Relaxed structures from a DFT study of these cases:
- an N dangling bond (backed by two Si) with added F near the interface of Si3N4 on Si(001)
- an N dangling bond (backed by two Si) near the interface of Si3N4 on Si(001)

They can include metastable forms and reference structures, such as a clean host or a free molecule. Learned potentials proposed many of the starting structures, and made any amorphous part.

A periodic cell (FH17N72Si163), relaxed in r2SCAN:
253
Lattice="11.5491 0 0 0 11.5491 0 0.5542 0.4135 28.1478" pbc="T T T"
N 6.861 3.533 0.027
Si 6.546 8.938 0.037
N 11.399 5.035 0.086
N 6.512 10.627 0.091
H 0.108 5.996 0.275
N 4.037 3.932 0.467
N 4.136 0.221 0.566
Si 9.694 0.455 0.802
Si 9.922 4.56 0.975
Si 9.709 8.47 0.978
Si 2.477 3.466 1.15
Si 5.64 3.797 1.214
Si 2.525 11.525 1.247
Si 2.798 7.715 1.315
Si 5.626 11.406 1.406
Si 5.193 7.82 1.534
Si 9.963 2.368 2.216
Si 2.122 5.664 2.352
Si 9.763 6.388 2.376
Si 5.88 5.805 2.509
Si 9.622 10.204 2.491
Si 5.986 1.911 2.572
Si 2.154 9.629 2.568
Si 2.267 1.811 2.713
Si 5.707 9.666 2.919
Si 8.03 2.158 3.723
Si 0.178 6.052 3.704
Si 0.196 2.146 3.789
Si 7.867 6.047 3.772
Si 0.095 9.879 3.768
Si 3.962 5.767 3.892
Si 7.812 9.845 3.953
Si 4.145 1.931 4.059
Si 3.831 9.729 4.212
Si 0.174 4.105 5.113
Si 7.921 4.075 5.117
Si 0.16 7.923 5.144
Si 0.159 0.22 5.194
Si 7.885 0.267 5.226
Si 7.844 7.883 5.242
Si 4.045 3.925 5.307
Si 3.943 7.698 5.318
Si 4 0.116 5.489
Si 9.82 4.056 6.518
Si 9.802 0.176 6.6
Si 2.057 4.028 6.564
Si 6.016 4.029 6.566
Si 2.015 7.844 6.614
Si 5.923 7.836 6.601
Si 9.802 7.857 6.554
Si 2.008 0.199 6.687
Si 6.005 0.183 6.686
Si 9.805 2.148 7.918
Si 9.805 5.947 7.937
Si 2.033 2.15 7.986
Si 5.971 2.144 7.983
Si 2.048 5.929 7.96
Si 5.962 5.93 7.962
Si 2.062 9.765 7.975
Si 5.966 9.753 7.976
Si 9.8 9.766 7.953
Si 7.904 2.147 9.319
Si 11.681 2.148 9.349
Si 4.002 2.153 9.296
Si 7.882 5.947 9.315
Si 11.705 5.93 9.338
Si 4.002 5.955 9.287
Si 7.879 9.737 9.342
Si 4.013 9.773 9.306
Si 11.711 9.743 9.352
Si 4.012 0.183 10.596
Si 7.887 0.181 10.605
Si 11.711 0.173 10.627
Si 3.993 4.069 10.682
Si 7.876 4.065 10.717
Si 11.711 4.059 10.743
Si 4.01 7.845 10.699
Si 7.868 7.818 10.742
Si 11.722 7.815 10.747
Si 5.945 0.221 11.924
Si 2.099 0.202 11.958
Si 5.91 4.084 12.044
Si 9.795 11.669 11.968
Si 2.107 4.079 12.098
Si 9.793 4.07 12.093
Si 2.114 7.83 12.122
Si 5.913 7.828 12.101
Si 9.793 7.782 12.109
Si 5.879 2.125 13.313
Si 9.805 2.057 13.267
Si 2.071 9.854 13.332
Si 5.973 9.868 13.279
Si 2.143 2.101 13.353
Si 9.794 9.756 13.357
Si 2.138 5.931 13.603
Si 5.879 5.912 13.561
Si 9.801 5.917 13.595
Si 7.852 2.019 14.527
Si 11.727 2.021 14.595
Si 4.043 10.019 14.575
Si 7.86 9.736 14.678
Si 11.706 9.777 14.717
Si 4.024 2.192 14.791
Si 7.809 5.847 14.92
Si 11.761 5.925 14.989
Si 4.024 5.927 15.117
Si 7.852 11.719 15.921
Si 4.12 8.22 15.98
Si 11.644 11.724 16.024
Si 4.013 0.279 16.126
Si 7.872 3.743 16.073
Si 11.723 3.79 16.098
Si 7.77 7.866 16.15
Si 11.842 7.977 16.25
Si 3.999 3.807 16.571
H 9.613 9.787 17.134
Si 9.684 0.678 17.285
Si 9.802 3.154 17.28
Si 9.742 8.298 17.309
Si 2.36 8.679 17.405
Si 6.031 11.702 17.384
Si 1.994 11.787 17.404
Si 5.909 8.532 17.47
Si 6.178 3.223 17.636
Si 1.815 3.312 17.734
N 6.077 10.136 18.183
N 2.116 10.247 18.265
N 6.287 1.555 18.445
N 1.634 1.642 18.483
N 2.773 7.439 18.562
H 6.385 6.671 18.809
N 5.661 7.384 18.752
N 9.815 4.002 18.869
N 6.659 4.34 18.938
N 1.347 4.532 18.942
H 11.591 7.186 18.921
H 6.815 10.101 18.898
N 4.027 5.106 19.438
Si 4.184 6.839 19.418
N 11.139 9.888 19.441
Si 9.935 11.153 19.401
Si 1.362 7.339 19.562
Si 9.832 8.711 19.614
Si 8.236 4.073 19.665
Si 11.341 4.25 19.756
Si 1.251 10.149 19.799
Si 0.79 1.367 20.051
N 8.757 10.075 20.123
N 10.676 0.869 20.225
Si 6.427 1.69 20.203
Si 5.38 4.303 20.182
Si 2.479 4.898 20.268
H 10.055 1.652 20.397
N 7.835 2.623 20.604
N 1.642 8.738 20.569
N 5.114 2.705 20.689
N 0.512 2.926 20.653
N 1.759 6.336 20.835
H 4.012 10.28 20.849
N 1.596 11.535 20.812
N 9.313 7.759 20.987
H 6.158 8.66 21.003
N 8.404 5.051 21.082
N 4.169 7.171 21.195
N 10.963 5.067 21.267
N 6.004 0.56 21.483
H 6.525 5.794 21.601
Si 2.595 7.735 21.552
Si 8.365 9.211 21.599
N 5.794 5.096 21.662
Si 9.609 6.149 21.681
N 6.637 9.207 21.718
N 3.101 4.366 21.81
N 4.002 10.395 21.864
Si 11.257 3.485 22.04
Si 8.307 3.589 21.986
Si 4.89 1.788 22.139
Si 4.296 5.694 22.212
Si 2.661 11.461 22.235
Si 5.718 10.566 22.259
N 3.178 1.568 22.355
N 9.791 2.776 22.374
H 11.612 8.776 22.503
Si 2.511 3.099 22.83
H 11.043 11.558 22.803
N 11.326 7.978 23.059
N 2.434 8.092 23.138
N 0.827 3.034 23.213
N 8.976 9.534 23.233
N 9.303 6.415 23.418
N 7.997 3.805 23.7
N 5.443 2.017 23.806
Si 9.835 8.081 23.835
N 2.116 10.83 23.811
N 10.908 11.517 23.813
N 8.236 0.942 23.855
Si 9.114 2.414 23.896
N 4.229 5.927 23.913
Si 1.125 7.435 23.941
N 6.098 10.808 23.961
N 1.368 5.787 24.079
H 4.517 7.964 24.104
Si 9.244 11.078 24.176
Si 6.598 0.87 24.421
N 3.081 3.517 24.373
Si 2.705 9.244 24.373
H 0.599 5.274 24.498
Si 8.398 5.322 24.471
N 4.365 8.811 24.639
Si 2.83 5.196 24.739
Si 11.99 2.741 24.837
Si 0.818 11.531 24.777
N 7.044 6.289 24.876
Si 5.499 5.619 25.017
N 10.282 2.509 25.068
Si 4.461 2.776 25.06
Si 5.635 9.729 25.23
N 1.425 8.416 25.349
N 1.292 1.484 25.538
N 10.111 8.393 25.562
N 5.236 4.115 25.793
N 11.95 4.084 25.899
N 8.82 10.836 25.856
N 9.115 4.88 26.007
N 6.573 0.978 26.174
Si 10.31 3.721 26.246
N 11.903 10.708 26.152
N 3.909 1.69 26.298
N 6.997 8.837 26.258
Si 11.683 9.03 26.276
Si 6.772 7.066 26.432
Si 8.838 9.225 26.358
F 3.375 10.259 26.433
N 2.818 5.339 26.478
N 4.809 10.541 26.514
N 5.203 6.5 26.567
Si 5.041 0.645 27.006
Si 2.289 1.72 26.953
Si 8.001 11.927 27.028
Si 4.442 5.052 27.07
Si 1.419 4.585 27.153
H 10.26 3.245 27.626
Si 8.586 5.083 27.675
N 7.8 6.587 27.676
Si 11.977 11.084 27.83
N 9.003 1.326 27.918
N 2.066 3.197 27.934
H 2.962 8.276 28.037
N 11.596 9.252 28.04
N 1.974 11.941 28.049
H 7.759 2.978 28.126
H 8.392 7.315 28.067
N 8.834 9.009 28.069

A periodic cell (FH17N72Si163), relaxed in HSE06:
253
Lattice="11.5491 0 0 0 11.5491 0 0.5542 0.4135 28.1478" pbc="T T T"
N 6.865 3.532 0.033
Si 6.541 8.931 0.026
N 11.406 5.019 0.103
N 6.513 10.619 0.099
H 0.092 5.989 0.266
N 4.041 3.941 0.468
N 4.132 0.21 0.563
Si 9.687 0.449 0.804
Si 9.923 4.552 0.977
Si 9.705 8.472 0.967
Si 2.485 3.469 1.151
Si 5.642 3.799 1.214
Si 2.523 11.523 1.244
Si 2.803 7.707 1.344
Si 5.621 11.397 1.404
Si 5.196 7.817 1.546
Si 9.958 2.362 2.216
Si 2.125 5.655 2.362
Si 9.767 6.386 2.373
Si 5.883 5.802 2.514
Si 9.623 10.202 2.49
Si 5.982 1.906 2.569
Si 2.158 9.632 2.577
Si 2.27 1.809 2.711
Si 5.707 9.665 2.924
Si 8.027 2.153 3.722
Si 0.178 6.048 3.706
Si 0.196 2.144 3.787
Si 7.872 6.046 3.774
Si 0.095 9.877 3.77
Si 3.966 5.765 3.896
Si 7.814 9.844 3.954
Si 4.147 1.929 4.061
Si 3.833 9.732 4.219
Si 0.174 4.103 5.113
Si 7.923 4.072 5.116
Si 0.162 7.921 5.144
Si 0.159 0.22 5.194
Si 7.887 0.266 5.227
Si 7.847 7.882 5.243
Si 4.047 3.923 5.31
Si 3.946 7.697 5.318
Si 4.002 0.118 5.495
Si 9.82 4.053 6.519
Si 9.804 0.176 6.601
Si 2.057 4.027 6.564
Si 6.019 4.028 6.567
Si 2.017 7.843 6.614
Si 5.925 7.836 6.601
Si 9.804 7.856 6.555
Si 2.008 0.2 6.688
Si 6.009 0.183 6.688
Si 9.806 2.146 7.919
Si 9.806 5.945 7.937
Si 5.974 2.144 7.984
Si 2.034 2.151 7.987
Si 2.049 5.929 7.96
Si 5.964 5.93 7.962
Si 2.063 9.765 7.975
Si 5.969 9.752 7.977
Si 9.801 9.765 7.953
Si 7.906 2.147 9.321
Si 4.004 2.153 9.296
Si 7.883 5.947 9.315
Si 11.706 5.93 9.338
Si 4.004 5.955 9.286
Si 7.881 9.737 9.343
Si 4.015 9.772 9.306
Si 11.681 2.148 9.351
Si 11.712 9.743 9.353
Si 4.014 0.183 10.595
Si 7.888 0.181 10.606
Si 11.712 0.173 10.627
Si 3.995 4.069 10.682
Si 7.878 4.065 10.718
Si 11.712 4.06 10.743
Si 4.011 7.844 10.7
Si 7.869 7.817 10.743
Si 11.723 7.815 10.748
Si 5.946 0.221 11.924
Si 2.1 0.203 11.957
Si 5.911 4.084 12.045
Si 9.796 11.67 11.969
Si 2.108 4.079 12.097
Si 9.795 4.072 12.094
Si 2.116 7.829 12.122
Si 5.914 7.827 12.103
Si 9.794 7.783 12.111
Si 5.881 2.125 13.313
Si 9.806 2.059 13.267
Si 2.071 9.854 13.33
Si 5.975 9.869 13.279
Si 2.144 2.101 13.352
Si 9.793 9.758 13.357
Si 2.139 5.929 13.602
Si 5.88 5.911 13.562
Si 9.801 5.918 13.596
Si 7.854 2.022 14.527
Si 11.728 2.024 14.594
Si 4.044 10.019 14.572
Si 7.861 9.739 14.681
Si 11.707 9.778 14.715
Si 4.024 2.19 14.789
Si 7.811 5.847 14.923
Si 11.762 5.925 14.989
Si 4.024 5.921 15.116
Si 7.853 11.724 15.923
Si 4.118 8.218 15.975
Si 11.646 11.726 16.02
Si 4.015 0.278 16.126
Si 7.869 3.74 16.077
Si 11.722 3.79 16.099
Si 7.773 7.87 16.151
Si 11.842 7.981 16.247
Si 3.997 3.803 16.57
H 9.621 9.807 17.123
Si 9.69 0.68 17.28
Si 9.801 3.151 17.282
Si 9.747 8.316 17.305
Si 2.358 8.683 17.4
Si 6.032 11.705 17.385
Si 1.995 11.788 17.401
Si 5.904 8.534 17.465
Si 6.174 3.216 17.643
Si 1.813 3.308 17.735
N 6.084 10.136 18.172
N 2.116 10.248 18.258
N 1.635 1.641 18.479
N 6.282 1.556 18.451
N 2.77 7.438 18.553
N 5.648 7.384 18.743
H 6.374 6.677 18.807
N 9.812 3.995 18.869
N 6.655 4.335 18.94
N 1.344 4.525 18.942
H 11.591 7.199 18.898
H 6.822 10.098 18.882
N 4.023 5.103 19.433
Si 4.176 6.837 19.414
N 11.149 9.884 19.431
Si 9.947 11.149 19.391
Si 1.361 7.341 19.548
Si 9.841 8.712 19.613
Si 8.234 4.07 19.666
Si 11.338 4.243 19.755
Si 1.258 10.15 19.792
Si 0.797 1.364 20.045
N 8.774 10.073 20.119
N 10.688 0.865 20.212
Si 6.423 1.701 20.208
Si 5.376 4.304 20.184
Si 2.476 4.9 20.263
H 10.068 1.643 20.406
N 7.831 2.629 20.609
N 1.644 8.736 20.557
N 5.111 2.709 20.698
N 0.513 2.922 20.653
N 1.75 6.337 20.824
N 1.606 11.535 20.806
H 4.011 10.277 20.863
N 9.318 7.763 20.987
H 6.165 8.673 21.006
N 8.404 5.053 21.079
N 4.159 7.168 21.188
N 10.958 5.061 21.265
N 6.005 0.571 21.491
Si 2.586 7.728 21.542
H 6.527 5.79 21.597
Si 8.375 9.218 21.595
N 5.789 5.102 21.658
Si 9.608 6.151 21.682
N 6.647 9.226 21.711
N 3.099 4.371 21.805
N 4.009 10.408 21.874
Si 11.256 3.483 22.038
Si 8.313 3.593 21.986
Si 4.891 1.79 22.147
Si 4.29 5.695 22.204
Si 2.664 11.469 22.233
Si 5.724 10.576 22.262
N 3.178 1.575 22.356
N 9.791 2.77 22.369
H 11.61 8.748 22.486
Si 2.51 3.105 22.826
H 11.034 11.573 22.812
N 11.322 7.962 23.053
N 2.425 8.091 23.128
N 0.828 3.045 23.211
N 8.984 9.541 23.228
N 9.292 6.421 23.415
N 8.008 3.807 23.696
N 5.44 2.013 23.814
Si 9.831 8.085 23.827
N 2.11 10.839 23.808
N 10.902 11.528 23.82
N 8.237 0.947 23.868
Si 9.12 2.416 23.896
N 4.228 5.929 23.909
Si 1.121 7.433 23.941
N 6.108 10.807 23.964
N 1.373 5.789 24.095
H 4.484 7.954 24.142
Si 9.241 11.08 24.182
Si 6.598 0.868 24.429
N 3.08 3.516 24.37
Si 2.69 9.251 24.351
H 0.611 5.276 24.524
Si 8.4 5.323 24.472
N 4.349 8.829 24.634
Si 2.836 5.194 24.743
Si 11.998 2.751 24.837
Si 0.814 11.541 24.777
N 7.042 6.28 24.881
Si 5.494 5.619 25.015
N 10.291 2.526 25.061
Si 4.457 2.774 25.063
Si 5.628 9.734 25.229
N 1.414 8.432 25.333
N 1.294 1.49 25.539
N 10.107 8.402 25.551
N 5.226 4.118 25.789
N 11.954 4.088 25.904
N 8.81 10.833 25.857
N 9.119 4.886 26.007
N 6.568 0.97 26.18
Si 10.314 3.728 26.246
N 11.897 10.719 26.151
N 3.908 1.698 26.306
N 6.992 8.832 26.259
Si 11.672 9.044 26.263
Si 6.77 7.06 26.432
Si 8.831 9.222 26.354
N 2.819 5.336 26.482
F 3.429 10.199 26.534
N 4.801 10.557 26.494
N 5.199 6.498 26.559
Si 5.039 0.643 27.005
Si 2.289 1.723 26.957
Si 7.994 11.92 27.035
Si 4.44 5.05 27.069
Si 1.424 4.58 27.16
H 10.25 3.238 27.625
Si 8.585 5.083 27.675
N 7.792 6.584 27.681
Si 11.97 11.087 27.829
N 8.998 1.318 27.921
N 2.074 3.197 27.94
N 11.585 9.26 28.026
N 1.967 11.943 28.05
H 7.762 2.98 28.132
H 8.385 7.315 28.061
H 2.964 8.26 28.069
N 8.828 9 28.061
